Simulation summary

SrSnF6 (Fm-3m) / PBEsol+D3(BJ) / shear modulus (Hill average) 20.84 GPa / Young's modulus (Hill average) 55.65 GPa / elastic constant C11 151.2 GPa / elastic constant C12 8.75 GPa / elastic constant C44 6.07 GPa
BaIrGa2 (10-10) (R-3m), d_slab = 12.3 Å / r²SCAN / mean distance to the nearest neighbour 2.693 Å / distance between the film's outermost nuclei 11.33 Å / shortest distance between two atoms 2.352 Å
Al2AsBi (110) (I-42d), d_slab = 6.4 Å / HSE / theoretical band gap 0.40 eV
Cs2OsCl4Br2 (I4/mmm) / optB88-vdW / density of states within about 0.4 eV of the Fermi level 0.472 states/eV per atom / spin polarisation near the Fermi level -80.55 % / largest spin moment on one atom 1.289 μB
In4GaAs3N2 (C2/m) / DFT-LDA (remark: doubtful: it includes the strain energy of another functional's geometry) / energy of formation 0.06 eV/atom
ordered Mn2Ga0.5Al2.5 (100) (C2/m), d_slab = 17.7 Å / MACE-MPA-0 (machine-learned potential) / surface energy 1.71 J/m2
CsBrF (I4/mmm) / HSE / bulk modulus 17 GPa
Ca2Pd3Ga (R-3m) / GGA-PBEsol / elastic constant C33 177.8 GPa / elastic constant C44 24.25 GPa / Poisson's ratio (Hill average) 0.324
TaCu3Zn2 (P4/mmm), neutral Cu-on-Ta antisite, 24-atom cell, from the pure elements / r2SCAN+SOC (remark: doubtful) / defect formation energy 0.91 eV
ordered CaAuP0.5Sb0.5 (11-20) (P3m1), d_slab = 6.7 Å / rev-vdW-DF2 / ionization energy 4.59 eV
CoCu5Al4 (C2/m), (010) surface, 4.0 Å film / HSE / spin polarisation near the Fermi level 0.28 % / largest spin moment on one atom 1.903 μB
ZnCd3Hg2O6 (Cm) / BEEF-vdW / energy of formation -0.83 eV/atom
Ba3ScSn2O9 (P-3m1), C_O defect (next to 2 Sn), sublattice concentration 1/18 / r²SCAN / substitution energy 7.24 eV
Ga8TaTe7 (P-3m1), large pair separation / rVV10 / density of states within about 0.4 eV of the Fermi level 0.273 states/eV per atom / interaction energy of the pair (negative for attraction) -2.864 eV
Ba2TiO4 (P2_1/c), Ga_Ti defect, sublattice concentration 1/4 / TM / net spin moment of the cell 1 μB / largest spin moment on one atom 0.540 μB
In3Ga4AlSb8 (Cm), neutral Al-on-Sb antisite (site 7 of 8), 48-atom cell, from the pure elements / HSE (remark: doubtful: it includes the strain energy of another functional's geometry) / defect formation energy 2.20 eV